Computed values

| formula | space group | system | method | remark | result |
|---|---|---|---|---|---|
| Au4Sn3 | I4/mmm | - | BEEF-vdW | - | near-Fermi-level density of states (DOS, window half-width ≈ 0.2 eV) 0.381 states/eV per atom |
| Pd5In2Cu | I4/mmm | - | vdW-DF-cx | doubtful | near-Fermi-level density of states (DOS, window half-width ≈ 0.2 eV) 0.439 states/eV per atom |
| ZrCu2Ga | Fm-3m | - | HSE | - | near-Fermi-level density of states (DOS, window half-width ≈ 0.2 eV) 0.238 states/eV per atom; Fermi velocity averaged over the Fermi surface 9.273 10⁵ m/s; Hill-averaged shear modulus G_H 46.28 GPa; Young's modulus (Voigt–Reuss–Hill average) 124.5 GPa; C11 170.2 GPa; C12 115.2 GPa |
| CaCuSi3 | I4mm | - | N12 | - | near-Fermi-level density of states (DOS, window half-width ≈ 0.2 eV) 0.195 states/eV per atom |
| PdCu3 | P63/mmc | - | BEEF-vdW | - | near-Fermi-level density of states (DOS, window half-width ≈ 0.2 eV) 0.320 states/eV per atom |
| Au2SnCuIn2 | C2 | - | r2SCAN-L | - | near-Fermi-level density of states (DOS, window half-width ≈ 0.2 eV) 0.358 states/eV per atom |
| Ca5Mg | P-6m2 | - | GGA-PBEsol | - | near-Fermi-level density of states (DOS, window half-width ≈ 0.2 eV) 1.218 states/eV per atom; direction-averaged Drude plasma frequency 3.075 eV; unscreened plasma energy in the basal plane 2.624 eV; c-axis Drude plasma frequency 3.820 eV; ρ × λ (directional average) 20.49 10⁻¹⁶ Ω m²; bulk resistivity × MFP, basal plane 24.98 10⁻¹⁶ Ω m² |
| HgCuSe2 | P3m1 | - | TASK | - | near-Fermi-level density of states (DOS, window half-width ≈ 0.2 eV) 0.576 states/eV per atom |
| Y2GaAlC | P4/mmm | - | r²SCAN | - | near-Fermi-level density of states (DOS, window half-width ≈ 0.2 eV) 0.226 states/eV per atom |
| MnIrCoPb | F-43m | at 12 GPa | v2-sregTM | - | near-Fermi-level density of states (DOS, window half-width ≈ 0.2 eV) 0.290 states/eV per atom; Fermi velocity averaged over the Fermi surface 6.204 10⁵ m/s; near-E_F spin polarization 70.83 %; largest on-site spin moment 3.454 μ_B |
| Mn2Fe2PdNi | P2/m | - | HSE | - | near-Fermi-level density of states (DOS, window half-width ≈ 0.2 eV) 0.338 states/eV per atom; near-E_F spin polarization -37.51 %; largest on-site spin moment 4.093 μ_B |
| La3Zn2Ga | P4/mmm | +1.5% biaxial strain in the (100) plane, other dimensions held | AM05 | - | near-Fermi-level density of states (DOS, window half-width ≈ 0.2 eV) 1.131 states/eV per atom |
| Nb3Mo3Ge2Si | P-62m | - | HSE | - | near-Fermi-level density of states (DOS, window half-width ≈ 0.2 eV) 0.255 states/eV per atom |
| NbWSe4 | Cm | - | DFT-LDA | - | near-Fermi-level density of states (DOS, window half-width ≈ 0.2 eV) 0.403 states/eV per atom |
| AgZr2Sn | I4/mmm | - | GGA-PBEsol | - | near-Fermi-level density of states (DOS, window half-width ≈ 0.2 eV) 0.808 states/eV per atom; Fermi velocity averaged over the Fermi surface 3.771 10⁵ m/s; Hill-averaged shear modulus G_H 37.65 GPa; Young's modulus (Voigt–Reuss–Hill average) 102.1 GPa; C11 156.9 GPa; C12 84.48 GPa |
| CaSrAgGa | F-43m | - | MS0 | - | near-Fermi-level density of states (DOS, window half-width ≈ 0.2 eV) 0.697 states/eV per atom; Fermi velocity averaged over the Fermi surface 5.845 10⁵ m/s |